Calculated properties

When the (110) surface of PtNiGeSi (P4mm) (4.7 Å film) is calculated with GGA-PBEsol, the average DOS within approximately ±0.2 eV of the Fermi level is 0.257 states/eV per atom.